Computed values

At the r²SCAN level, a neutral Vac(Ba) center in BaSrZn2 (space group P4/mmm) (32-atom cell) shows a mean outward shift of the defect site's first shell of neighbours of -0.002 Å and a largest shift of a host atom of 0.237 Å.